| Crystal | System | Theory | Remark | Passivation reaction energy (negative if exothermic) exchanging atoms with N2 molecules and O2 molecules (Fermi level at mid-gap of amorphous InGaZnO4) [eV] |
|---|---|---|---|---|
| an O vacancy with 2 N in place of 2 O beside it near the interface of amorphous SiO2 on amorphous InGaZnO4 (model 2) | 1.3 Å into the amorphous InGaZnO4 from interface 2 | HSE | one site in one model; a lower structure may be missing; a nearby site is lower; a lower state of another sort isn't counted; the defect moves or rebonds away from this site; includes a wider rearrangement of the stack; an unsure charge correction; not checked against measurements | 8.18 |